monoclinic BaSrTi2O6 (BST 50/50) (Cm), +3% biaxial strain in the (001) plane, other dimensions held | rigid-ion Morse (force field) (remark: doubtful) | E(ε) − E(0): 23.28 meV/atom | direction-averaged in-plane stress σip (positive for tension): 9.199 GPa
rhombohedral Sc2BiFeO6 (R3), +4.5% biaxial strain in the (11-20) plane, other dimensions held | PET-OMat-S (machine-learned potential) | E(ε) − E(0): 43.65 meV/atom | direction-averaged in-plane stress σip (positive for tension): 10.91 GPa
monoclinic SnSi4Ge5 (Cm), +1.2% biaxial strain in the (010) plane | PET-OMat-S (machine-learned potential) | E(ε) − E(0): 3.038 meV/atom | direction-averaged in-plane stress σip (positive for tension): 1.708 GPa
cubic CsPbF3 (Pm-3m), +1.5% biaxial strain in the (001) plane | MACE-MPA-0 (machine-learned potential) | E(ε) − E(0): 2.827 meV/atom | direction-averaged in-plane stress σip (positive for tension): 1.237 GPa
tetragonal RuIn3 (P42/mnm), +3% uniaxial strain along [001] | PBE | E(ε) − E(0): 4.136 meV/atom | uniaxial stress (+ tensile, − compressive): 2.215 GPa
trigonal BaZnO2 (barium zinc oxide) (P3121), +1.5% biaxial strain in the (0001) plane, other dimensions held | CHGNet 0.3.0 (machine-learned potential) | E(ε) − E(0): 4.020 meV/atom | direction-averaged in-plane stress σip (positive for tension): 2.335 GPa
trigonal Cd2MgSe3 (P3m1), +4.5% uniaxial strain along [1-100] | PBE (remark: doubtful: it includes the strain energy of another functional's geometry) | E(ε) − E(0): 1.797 meV/atom
trigonal LiCaGaAs2 (P3m1), -3.6% biaxial strain in the (0001) plane, other dimensions held | SevenNet-l3i5+D3(BJ) (machine-learned potential) | E(ε) − E(0): 21.68 meV/atom | direction-averaged in-plane stress σip (positive for tension): -5.244 GPa
HfZrTaS6, 2D sheet, +3% biaxial strain in its plane | MACE-MPA-0 (machine-learned potential) | E(ε) − E(0): 19.22 meV/atom | average in-plane stress σ2D (+ tensile, − compressive): 2.544 N/m
hexagonal MgCuO2 (P-6m2), +2% biaxial strain in the (0001) plane, other dimensions held | PET-OMat-S (machine-learned potential) | E(ε) − E(0): 7.120 meV/atom | direction-averaged in-plane stress σip (positive for tension): 4.795 GPa
tetragonal CoPtNi2Al4 (I4/mmm), -1.5% biaxial strain in the (001) plane, other dimensions held | EAM (force field) | E(ε) − E(0): 3.436 meV/atom | direction-averaged in-plane stress σip (positive for tension): -3.009 GPa
monoclinic ScGa3O6 (Cm), +2% biaxial strain in the (001) plane | GFN1-xTB (tight binding) | E(ε) − E(0): 6.091 meV/atom | direction-averaged in-plane stress σip (positive for tension): 4.614 GPa
tetragonal Sc3AlN4 (P4/mmm), -2.4% uniaxial strain along [110] | PET-OMAD-S+D3(BJ) (machine-learned potential) | E(ε) − E(0): 8.373 meV/atom | uniaxial stress (+ tensile, − compressive): -11.39 GPa
Bi2Te3 (R-3m), -0.75% biaxial strain in the (0001) plane | GFN1-xTB (tight binding) | E(ε) − E(0): 0.453 meV/atom | direction-averaged in-plane stress σip (positive for tension): -0.318 GPa
A-type Lu2O3 (P-3m1), +0.75% biaxial strain in the (0001) plane | PBEsol | E(ε) − E(0): 1.190 meV/atom | direction-averaged in-plane stress σip (positive for tension): 2.231 GPa
α-titanium aluminium carbide 312, -2% biaxial strain in the (0001) plane | PET-OMAD-S (machine-learned potential) | E(ε) − E(0): 11.71 meV/atom | direction-averaged in-plane stress σip (positive for tension): -7.766 GPa
tetragonal Ba2TiSnO6 (P4/mmm), -1.5% biaxial strain in the (001) plane | LDA | E(ε) − E(0): 7.014 meV/atom | direction-averaged in-plane stress σip (positive for tension): -5.936 GPa
trigonal SnSiGe2 (P3m1), +1.5% biaxial strain in the (0001) plane | PET-OMat-S (machine-learned potential) | E(ε) − E(0): 4.568 meV/atom | direction-averaged in-plane stress σip (positive for tension): 1.844 GPa
rhombohedral Mg2Ni3P (R-3m), +1% uniaxial strain along [0001] | MACE-MPA-0 (machine-learned potential) | E(ε) − E(0): 0.888 meV/atom | uniaxial stress (+ tensile, − compressive): 2.187 GPa
orthorhombic W2O3S3 (Cmm2), +0.5% uniaxial strain along [010] | PBE+D3(BJ) | E(ε) − E(0): 0.049 meV/atom | uniaxial stress (+ tensile, − compressive): 0.178 GPa
germanium-III, -0.75% uniaxial strain along [110] | Tersoff (force field) | E(ε) − E(0): 0.248 meV/atom | uniaxial stress (+ tensile, − compressive): -0.492 GPa
trigonal Li2SnN2 (P-3m1), +3.38% shear strain between [0001] and [1-100] | PBEsol | E(ε) − E(0): 3.256 meV/atom | shear stress σs: 3.072 GPa
tetragonal Pb2AlTaO6 (P4/mmm), +0.5% biaxial strain in the (001) plane | PET-OMAD-S+D3(BJ) (machine-learned potential) | E(ε) − E(0): 0.700 meV/atom | direction-averaged in-plane stress σip (positive for tension): 1.875 GPa
SnPtS3Se, 2D sheet, +3% uniaxial strain along a shortest lattice vector | PBE | E(ε) − E(0): 7.558 meV/atom | uniaxial membrane stress (negative in compression): 2.083 N/m
Y2Ni8GaAl (Cmmm), +0.5% biaxial strain in the (010) plane | PET-OMat-S (machine-learned potential) | E(ε) − E(0): 0.591 meV/atom | direction-averaged in-plane stress σip (positive for tension): 1.319 GPa
LaYSc2O6 (P-6m2), +3% uniaxial strain along [1-100] | PET-OMAD-S (machine-learned potential) | E(ε) − E(0): 5.741 meV/atom | uniaxial stress (+ tensile, − compressive): 4.080 GPa
orthorhombic InAlAsSb (Pmm2), +3% biaxial strain in the (100) plane | PBE | E(ε) − E(0): 13.64 meV/atom | direction-averaged in-plane stress σip (positive for tension): 2.671 GPa
La4Al3FeO12 (Im-3m), -1.2% biaxial strain in the (001) plane | SevenNet-0 (machine-learned potential) | E(ε) − E(0): 3.339 meV/atom | direction-averaged in-plane stress σip (positive for tension): -3.966 GPa
zinc blende copper monochloride (F-43m), +0.75% biaxial strain in the (110) plane | PBE+D3(BJ) | E(ε) − E(0): 0.233 meV/atom | direction-averaged in-plane stress σip (positive for tension): 0.357 GPa
hcp copper, +2.25% biaxial strain in the (10-10) plane, other dimensions held | MEAM (force field) | E(ε) − E(0): 11.11 meV/atom | direction-averaged in-plane stress σip (positive for tension): 6.310 GPa
8H-zinc monosulfide (P63mc), -3% biaxial strain in the (0001) plane | PBEsol | E(ε) − E(0): 18.59 meV/atom | direction-averaged in-plane stress σip (positive for tension): -5.172 GPa
hexagonal AlCu (P-6m2), +2% uniaxial strain along [1-100] | EAM (force field) | E(ε) − E(0): 1.861 meV/atom | uniaxial stress (+ tensile, − compressive): 2.213 GPa